Computed values

optB88-vdW//rev-vdW-DF2 predicts that the reaction Ru(Me-amd)2(CO)2* + O* → Ru(CH3NC(CH2)NCH3)(Me-amd)(CO)2* + OH* on Ru(10-11) (Me-amd: N,N'-dimethylacetamidinate) (remark: the same calculation in rev-vdW-DF2 missed its lab check; the barrier may be too low, as DFT didn't follow the whole path) has an activation barrier from the separately adsorbed reactants of 1.11 eV.
r2SCAN+rVV10//rev-vdW-DF2 gives the reaction TiCpCl3* + AlH2* → TiCpCl2* + AlH2Cl* on Al-terminated Al3Ti(110) (remark: the same calculation in rev-vdW-DF2 missed its lab check; may include the slab's own magnetism; only an estimate, as no saddle converged) an activation barrier from the separately adsorbed reactants of 0.35 eV.
r2SCAN+rVV10//rev-vdW-DF2 predicts that the conversion of CH* + O* to OH* + C* on the Rh(111) slab (remark: the same calculation in rev-vdW-DF2 missed its lab check; the slab's lower magnetic state isn't used) has an activation barrier from the separately adsorbed reactants of 1.93 eV.
r2SCAN+rVV10//rev-vdW-DF2 gives the CH3OH + I → CH3O + HI reaction with all species adsorbed on Mo(110) (remark: the same calculation in rev-vdW-DF2 missed its lab check) an activation barrier from the separately adsorbed reactants of 1.37 eV.
optB88-vdW//rev-vdW-DF2 predicts that the reaction Ir(EtCp)(chd)* + O* → Ir(EtCp)* + cyclo[CH(O)CHCH2CH2CHCH]* on Ir(111) (chd: 1,3-cyclohexadiene) (remark: the same calculation in rev-vdW-DF2 missed its lab check; the path may rise further; only an estimate, as no saddle converged) has an activation barrier from the separately adsorbed reactants of 1.23 eV.
r2SCAN+rVV10//rev-vdW-DF2 predicts that the reaction Me-amd* + O* → CH3NC(CH3)NCH2* + OH* on Ni(111) (Me-amd: N,N'-dimethylacetamidinate) (remark: the same calculation in rev-vdW-DF2 missed its lab check) has an activation barrier from the separately adsorbed reactants of 1.20 eV.
rev-vdW-DF2 gives the reaction Al(C2H5)3F* + RhF5* → Al(C2H5)2F* + Rh(C2H5)F5* on the Al/Rh-terminated RhAl(110) surface (remark: this method missed its lab check; a bond is so stretched that an adsorbate may be little more than its pieces; the barrier may be far too high, as the path may not begin at the reactant's lowest pose; the path may not begin at the reactant's pose; only an estimate, as no saddle converged; a reactant or product has no intact minimum) an activation barrier from the separately adsorbed reactants of 2.05 eV.
RPBE//rev-vdW-DF2 predicts that the reaction Al(C2H5)* + H* → Al* + C2H6* on Al-terminated θ-CuAl2(001) (remark: a lower minimum lies just before the saddle) has an activation barrier from the separately adsorbed reactants of 1.34 eV.